We ran MS-PBEl on hexagonal SrHOCl in P63mc (+2.25% isotropic strain within the (11-20) plane) and found that its strain energy is 2.915 meV per atom and its average in-plane stress (tensile positive) is 1.183 GPa.
We ran DFT-r2SCAN on tetragonal GaZn3Au4Ba2 in P-4m2 (+1.5% isotropic strain within the (001) plane) (remark: doubtful) and found that its strain energy is 1.693 meV per atom.
When kesterite-type copper zinc tin sulphide (+1.6% isotropic strain within the (110) plane) is calculated with BEEF-vdW, the strain energy is 3.703 meV per atom and the average in-plane stress (tensile positive) is 1.834 GPa.
When Mo2SSe3 in P3m1 (-1.5% biaxial strain in the (0001) plane) is calculated with rev-vdW-DF2, the strain energy is 6.785 meV per atom and the average in-plane stress (tensile positive) is -3.594 GPa.
We ran DFT-r2SCAN on tetragonal AlIn3As2Sb2 in P-4m2 (uniaxial strain ∥ [100]: +3.6%) and found that its strain energy is 8.436 meV per atom and its stress along the uniaxial loading direction (positive for tension) is 2.476 GPa.
We ran PET-OMat-S (machine-learned potential) on La8P3NS3 in R-3m (-1% biaxial strain in the (10-10) plane) and found that its strain energy is 2.502 meV per atom and its average in-plane stress (tensile positive) is -1.393 GPa.
When hexagonal PbMgSSe in P-6m2 (+1.6% isotropic strain within the (0001) plane) is calculated with DFT (LDA), the strain energy is 3.589 meV per atom and the average in-plane stress (tensile positive) is 1.713 GPa.
When trigonal Fe4MoTa in P-3m1 (-1.2% isotropic strain within the (0001) plane) is calculated with MACE-MPA-0 (machine-learned potential), the strain energy is 3.833 meV per atom and the average in-plane stress (tensile positive) is -4.115 GPa.
When orthorhombic MgSrSi in Pnma (+2% [100] uniaxial strain, lateral dimensions fixed) is calculated with DFT-r2SCAN, the strain energy is 3.121 meV per atom and the stress along the uniaxial loading direction (positive for tension) is 2.000 GPa.
When trigonal AlGa5As4Sb2 in P3m1 (+2.4% isotropic strain within the (0001) plane) is calculated with N12, the strain energy is 11.24 meV per atom and the average in-plane stress (tensile positive) is 3.103 GPa.
When cubic ordered Sr0.75Ca0.25Se in Pm-3m (shear strain of +2.25% between the [110] and [001] directions) is calculated with BLYP, the strain energy is 1.130 meV per atom and the shear stress component is 0.513 GPa.
When hexagonal trititanium aluminide in P63/mmc (+1% biaxial strain parallel to (11-20), zero out-of-plane strain) is calculated with MACE-MPA-0+D3(BJ) (machine-learned potential), the strain energy is 3.406 meV per atom and the average in-plane stress (tensile positive) is 3.331 GPa.
When 6H-zinc(II) sulfide in P63mc (+3% [11-20] uniaxial strain, lateral dimensions fixed) is calculated with SevenNet-l3i5 (machine-learned potential), the strain energy is 6.080 meV per atom and the stress along the uniaxial loading direction (positive for tension) is 3.136 GPa.
We ran PET-OMat-S+D3(BJ) (machine-learned potential) on monoclinic InTlCl6 in C2 (-1.2% isotropic strain within the (001) plane) and found that its strain energy is 1.257 meV per atom and its average in-plane stress (tensile positive) is -0.625 GPa.
When tetragonal CdRhSr2N in P4/mmm (uniaxial strain ∥ [001]: +2%) is calculated with SevenNet-l3i5 (machine-learned potential), the strain energy is 2.752 meV per atom and the stress along the uniaxial loading direction (positive for tension) is 1.859 GPa.
We ran DFT-r2SCAN on orthorhombic AlFe2B2 in Cmmm (shear strain of +1.8% between the [100] and [001] directions) (remark: doubtful) and found that its strain energy is 1.679 meV per atom and its shear stress component is 3.293 GPa.